Computed values

Mg3MoP4 (space group Pmn2_1), uniaxial strain ∥ [100]: +0.5%
functional: TM
calculated minimum direct band gap: 1.062 eV